third transition state in the aqueous cleavage of the Si-Si bond of SiH(OH)-Si on an edge of a ten-atom cage cut from silicon and capped with H, as on a (100) face (a cluster model of silicon) by HF2⁻ with NH4⁺, 3 further explicit waters, etchant at 1 mol/L, its parts already together, associative path; at this point: 2 H transfers
functional: B3LYP-D4/C-PCM
Si–Si_LG distance (LG: leaving group): 4.176 Å
magnitude of the unstable-mode frequency: 818 cm^-1

substitutional Zr at a site 5.4 Å below the Cu(100) surface
functional: r2SCAN+rVV10 on rescaled rev-vdW-DF2 geometries
remark: the same calculation in rev-vdW-DF2 missed its lab check on pure metals
substitution energy E_sub (Zr on the Cu site, elemental solid reference states): 0.51 eV

molybdenum mononitride (MoN) (space group Pnma, orthorhombic), vacancy-mediated Ge diffusion, on the Mo site, paired with a V_Mo, axes b < c < a, rich limits from the pure elements or spontaneous vacancy formation, competing phases ignored
functional: optB86b-vdW on r2SCAN geometries
remark: the same calculation in r2SCAN missed its lab check; the perfect host can distort, which makes this less sure; a structure wasn't relaxed in its final electronic state; diffusion in real samples may be far faster
diffusion activation energy at the equilibrium vacancy concentration under Mo-rich conditions: 3.17 eV
diffusion activation energy at the equilibrium vacancy concentration under N-rich conditions: 2.09 eV

reaction Al(dmap)(CH3)2* → Al(dmap)(CH3)* + CH3* on Al/Cu-terminated η2-CuAl(001) (axes b < c < a), dmap: 1-dimethylamino-2-propoxide
functional: r2SCAN+rVV10//rev-vdW-DF2
remark: the same calculation in rev-vdW-DF2 missed its lab check
transition-state energy relative to the adsorbed reactant: 0.51 eV
apparent activation energy relative to the gas-phase reactant: -1.64 eV

amorphous InGaZnO4 with 6.9 OH per nm², surface O atom (bonded to In, and to B of the adsorbate; 0.1 Å above the adsorbate-free surface's top heavy atom) beside the adsorbed product of the step O-BCl2* + H2O → O-BCl(OH)* + HCl (earlier: BCl3 binds at O-H and loses Cl as HCl), coverage 0.86 per nm²
functional: r2SCAN on r2SCAN+rVV10 geometries
remark: one small patch, and a learned potential made the glass; the surface is metastable, as it has a lower form; the product may have lower forms
O Bader charge (ground state): -1.46 e
O Bader charge (core-hole state, incl. hole charge): -0.84 e

monoclinic ZrO2 (space group P21/c), Zn on Zr's site, net spin 2 μB at charge +2 and 1 μB at charge +1
functional: DD-r2SCAN
remark: the same atoms are lower as another defect; one charge is never the lowest (negative U); such values missed their lab check
photon energy of vertical emission on electron capture at charge +2, if radiative: 3.48 eV

amorphous Ga-Zn oxide (Ga:Zn = 2:1), O atom (bonded to 2 Ga and 1 Zn; to 2 Ga without the defect; 2.78 Å from the defect) at an O vacancy holding two H (charge 0; as two H on metals; the missing O was bonded to 2 Ga and 1 Zn; nearest metals Ga at 2.0 Å, Zn at 2.0 Å, Ga at 2.3 Å, Ga at 3.2 Å and Ga at 3.2 Å)
functional: LAK on r2SCAN geometries
remark: such values missed their lab check; a learned potential made the glass
C_Q(¹⁷O): 5.14 MHz

free-standing (100) slab of polar orthorhombic (Pca21) Hf0.5Zr0.5O2 with 6 cation layers, spontaneous polarization along c, alternate-plane Hf/Zr ordering, 1×2 surface cell, unterminated, 2 Dy_Hf and 1 V_O in a 51 Å² cell, dopants in the central cation layers
functional: r2SCAN+rVV10
remark: not checked against measurements; the doped film is only metastable
mean doping-induced bond-vector change in cation layer 1 from the face with the higher pre-doping vacuum level: 0.36 Å
mean doping-induced bond-vector change in cation layer 2 from the face with the higher pre-doping vacuum level: 0.42 Å
mean doping-induced bond-vector change in cation layer 3 from the face with the higher pre-doping vacuum level: 0.37 Å
mean doping-induced bond-vector change in cation layer 4 from the face with the higher pre-doping vacuum level: 0.12 Å
mean doping-induced bond-vector change in cation layer 5 from the face with the higher pre-doping vacuum level: 0.03 Å
mean doping-induced bond-vector change in cation layer 6 from the face with the higher pre-doping vacuum level: 0.01 Å